formula  symmetry  system  method  theoretical band gap after filling with lithium [eV]
VWO5  P212121  element: Li  r2SCAN+U  0.93